Simulation summary

| Compound | Space group | Method | Result |
|---|---|---|---|
| BaPbF6 | C2/m | r2SCAN+rVV10 | dn_avg/dP 11.24 10⁻³ per GPa; highest photoelastic stress coefficient 12.4 per TPa; maximum M2 (longitudinal acoustic mode) 11.01 10⁻¹⁵ s³/kg; largest Brillouin scattering figure of merit n⁷p²/ρv 109.5 10⁻⁹ m² s/kg |
| RbGeI3 | P2_12_12_1 | r2SCAN+rVV10 | dn_avg/dP 191.82 10⁻³ per GPa; highest photoelastic stress coefficient 305.63 per TPa; largest Brillouin scattering figure of merit n⁷p²/ρv 5032 10⁻⁹ m² s/kg |
| Cs2Sn2BrCl5 | P2_1/c | r2SCAN+rVV10 | dn_avg/dP 93.36 10⁻³ per GPa; highest photoelastic stress coefficient 150.3 per TPa; maximum M2 (longitudinal acoustic mode) 758.72 10⁻¹⁵ s³/kg; largest Brillouin scattering figure of merit n⁷p²/ρv 2849.6 10⁻⁹ m² s/kg |
| Ca3N2 | Pbcn | DFT (r2SCAN) | dn_avg/dP -4.37 10⁻³ per GPa; highest photoelastic stress coefficient 9.78 per TPa; maximum M2 (longitudinal acoustic mode) 1.76 10⁻¹⁵ s³/kg; largest Brillouin scattering figure of merit n⁷p²/ρv 207.7 10⁻⁹ m² s/kg |
| Rb2CrO4 | Pnma | r2SCAN+rVV10 | dn_avg/dP 17.43 10⁻³ per GPa; highest photoelastic stress coefficient 5.9 per TPa; maximum M2 (longitudinal acoustic mode) 8.97 10⁻¹⁵ s³/kg; largest Brillouin scattering figure of merit n⁷p²/ρv 156 10⁻⁹ m² s/kg |
| Sr2NH | R-3m | r2SCAN+rVV10 | dn_avg/dP 15.56 10⁻³ per GPa; highest photoelastic stress coefficient 13 per TPa; maximum M2 (longitudinal acoustic mode) 22.76 10⁻¹⁵ s³/kg; largest Brillouin scattering figure of merit n⁷p²/ρv 718 10⁻⁹ m² s/kg |
| HgCdCr2O8 | C2/m | r2SCAN+rVV10 | dn_avg/dP 17.66 10⁻³ per GPa; highest photoelastic stress coefficient 43.9 per TPa; maximum M2 (longitudinal acoustic mode) 39.62 10⁻¹⁵ s³/kg; largest Brillouin scattering figure of merit n⁷p²/ρv 954 10⁻⁹ m² s/kg |
| praseodymium aluminum garnet (Pr3Al5O12) | - | DFT (r2SCAN) | dn_avg/dP 0.09 10⁻³ per GPa; highest photoelastic stress coefficient 1.84 per TPa; maximum M2 (longitudinal acoustic mode) 0.08 10⁻¹⁵ s³/kg; largest Brillouin scattering figure of merit n⁷p²/ρv 6.6 10⁻⁹ m² s/kg |
| TlBaI3 | Pnma | r2SCAN+rVV10 | dn_avg/dP 62.03 10⁻³ per GPa; highest photoelastic stress coefficient 37.2 per TPa; maximum M2 (longitudinal acoustic mode) 152.4 10⁻¹⁵ s³/kg; largest Brillouin scattering figure of merit n⁷p²/ρv 1309 10⁻⁹ m² s/kg |
| K3HTe | Pm-3m | r2SCAN+rVV10 | dn_avg/dP 9.79 10⁻³ per GPa; highest photoelastic stress coefficient 11.1 per TPa; maximum M2 (longitudinal acoustic mode) 2.35 10⁻¹⁵ s³/kg; largest Brillouin scattering figure of merit n⁷p²/ρv 56.2 10⁻⁹ m² s/kg |
| NaLi2PH2 | Pmc2_1 | r2SCAN+rVV10 | dn_avg/dP 20.67 10⁻³ per GPa; highest photoelastic stress coefficient 19.41 per TPa; maximum M2 (longitudinal acoustic mode) 18.1 10⁻¹⁵ s³/kg; largest Brillouin scattering figure of merit n⁷p²/ρv 1226 10⁻⁹ m² s/kg |
| CsOH | Cmc2_1 | r2SCAN+rVV10 | dn_avg/dP 20.65 10⁻³ per GPa; highest photoelastic stress coefficient 11.5 per TPa; maximum M2 (longitudinal acoustic mode) 16.45 10⁻¹⁵ s³/kg; largest Brillouin scattering figure of merit n⁷p²/ρv 180.4 10⁻⁹ m² s/kg |
| Cs4Te2Se3S | P1 | r2SCAN+rVV10 | dn_avg/dP 141.94 10⁻³ per GPa; highest photoelastic stress coefficient 168.36 per TPa; maximum M2 (longitudinal acoustic mode) 1355.86 10⁻¹⁵ s³/kg; largest Brillouin scattering figure of merit n⁷p²/ρv 11231 10⁻⁹ m² s/kg |
| KAlSiTe4 | P4/nbm | r2SCAN+rVV10 | dn_avg/dP 112.57 10⁻³ per GPa; highest photoelastic stress coefficient 79.89 per TPa; maximum M2 (longitudinal acoustic mode) 338.75 10⁻¹⁵ s³/kg; largest Brillouin scattering figure of merit n⁷p²/ρv 4010 10⁻⁹ m² s/kg |
| Cs2Pb2O3 | I2_13 | DFT (r2SCAN) | dn_avg/dP 37.78 10⁻³ per GPa; highest photoelastic stress coefficient 38.04 per TPa; maximum M2 (longitudinal acoustic mode) 66.21 10⁻¹⁵ s³/kg; largest Brillouin scattering figure of merit n⁷p²/ρv 448.5 10⁻⁹ m² s/kg |
| Pb2(CO3)Cl2 | P4/mbm | r2SCAN+rVV10 | dn_avg/dP 13.63 10⁻³ per GPa; highest photoelastic stress coefficient 13.6 per TPa; maximum M2 (longitudinal acoustic mode) 13.3 10⁻¹⁵ s³/kg; largest Brillouin scattering figure of merit n⁷p²/ρv 230.9 10⁻⁹ m² s/kg |
| NaZr2(PO4)3 | R-3c | r2SCAN+rVV10 | dn_avg/dP 1.53 10⁻³ per GPa; highest photoelastic stress coefficient 6.8 per TPa; maximum M2 (longitudinal acoustic mode) 0.67 10⁻¹⁵ s³/kg; largest Brillouin scattering figure of merit n⁷p²/ρv 39.7 10⁻⁹ m² s/kg |
| CsClF | I4/mmm | r2SCAN+rVV10 | dn_avg/dP 21.67 10⁻³ per GPa; highest photoelastic stress coefficient 26.4 per TPa; maximum M2 (longitudinal acoustic mode) 23.41 10⁻¹⁵ s³/kg; largest Brillouin scattering figure of merit n⁷p²/ρv 397.8 10⁻⁹ m² s/kg |
| NaBa2H2I3 | I4/mmm | DFT (r2SCAN) | dn_avg/dP 32.72 10⁻³ per GPa; highest photoelastic stress coefficient 7.39 per TPa; maximum M2 (longitudinal acoustic mode) 46 10⁻¹⁵ s³/kg |
| SrHI | P4/nmm | r2SCAN+rVV10 | dn_avg/dP 61.82 10⁻³ per GPa; highest photoelastic stress coefficient 46.22 per TPa; maximum M2 (longitudinal acoustic mode) 207.46 10⁻¹⁵ s³/kg; largest Brillouin scattering figure of merit n⁷p²/ρv 632 10⁻⁹ m² s/kg |
| CaHSeI | Ima2 | DFT (r2SCAN) | dn_avg/dP 57.22 10⁻³ per GPa; highest photoelastic stress coefficient 7.21 per TPa; maximum M2 (longitudinal acoustic mode) 78.16 10⁻¹⁵ s³/kg; largest Brillouin scattering figure of merit n⁷p²/ρv 614.7 10⁻⁹ m² s/kg |
| LiHF2 | R-3m | r2SCAN+rVV10 | dn_avg/dP 3.56 10⁻³ per GPa; maximum M2 (longitudinal acoustic mode) 0.52 10⁻¹⁵ s³/kg; largest Brillouin scattering figure of merit n⁷p²/ρv 32.7 10⁻⁹ m² s/kg |
| tellurite (TeO2) | - | r2SCAN+rVV10 | dn_avg/dP 40.78 10⁻³ per GPa; highest photoelastic stress coefficient 46.77 per TPa; maximum M2 (longitudinal acoustic mode) 104.8 10⁻¹⁵ s³/kg; largest Brillouin scattering figure of merit n⁷p²/ρv 1714.8 10⁻⁹ m² s/kg |
| KCl3 | P2_1 | r2SCAN+rVV10 | dn_avg/dP 52.01 10⁻³ per GPa; highest photoelastic stress coefficient 188.3 per TPa; maximum M2 (longitudinal acoustic mode) 135.78 10⁻¹⁵ s³/kg; largest Brillouin scattering figure of merit n⁷p²/ρv 2710.8 10⁻⁹ m² s/kg |
| BaAu2(SO4)4 | I422 | r2SCAN+rVV10 | dn_avg/dP 18.74 10⁻³ per GPa; highest photoelastic stress coefficient 16.9 per TPa; maximum M2 (longitudinal acoustic mode) 16.66 10⁻¹⁵ s³/kg; largest Brillouin scattering figure of merit n⁷p²/ρv 289.7 10⁻⁹ m² s/kg |
| SnF3 | R-3 | r2SCAN+rVV10 | dn_avg/dP 22.41 10⁻³ per GPa; maximum M2 (longitudinal acoustic mode) 24.12 10⁻¹⁵ s³/kg; largest Brillouin scattering figure of merit n⁷p²/ρv 196 10⁻⁹ m² s/kg |
| tetragonal BaO2 | I4/mmm | r2SCAN+rVV10 | dn_avg/dP 4.55 10⁻³ per GPa; highest photoelastic stress coefficient 11.15 per TPa; maximum M2 (longitudinal acoustic mode) 12.04 10⁻¹⁵ s³/kg; largest Brillouin scattering figure of merit n⁷p²/ρv 166 10⁻⁹ m² s/kg |
| CaTiF6 | R-3 | r2SCAN+rVV10 | dn_avg/dP 29.91 10⁻³ per GPa; highest photoelastic stress coefficient 13.9 per TPa; maximum M2 (longitudinal acoustic mode) 15.92 10⁻¹⁵ s³/kg; largest Brillouin scattering figure of merit n⁷p²/ρv 175.1 10⁻⁹ m² s/kg |
| Li2SiP2 | Cc | r2SCAN+rVV10 | dn_avg/dP 10.20 10⁻³ per GPa; highest photoelastic stress coefficient 27.62 per TPa; maximum M2 (longitudinal acoustic mode) 9.93 10⁻¹⁵ s³/kg; largest Brillouin scattering figure of merit n⁷p²/ρv 810 10⁻⁹ m² s/kg |
| Cs2S2 | Immm | r2SCAN+rVV10 | dn_avg/dP 43.68 10⁻³ per GPa; maximum M2 (longitudinal acoustic mode) 88.7 10⁻¹⁵ s³/kg; largest Brillouin scattering figure of merit n⁷p²/ρv 753.5 10⁻⁹ m² s/kg |
| Tl2BrCl | R-3m | r2SCAN+rVV10 | dn_avg/dP 52.62 10⁻³ per GPa; highest photoelastic stress coefficient 245.14 per TPa; maximum M2 (longitudinal acoustic mode) 229.28 10⁻¹⁵ s³/kg; largest Brillouin scattering figure of merit n⁷p²/ρv 2281 10⁻⁹ m² s/kg |
| V2O5 | P4/n | r2SCAN+rVV10 | dn_avg/dP 31.73 10⁻³ per GPa; highest photoelastic stress coefficient 16.85 per TPa; maximum M2 (longitudinal acoustic mode) 56.8 10⁻¹⁵ s³/kg; largest Brillouin scattering figure of merit n⁷p²/ρv 1689.4 10⁻⁹ m² s/kg |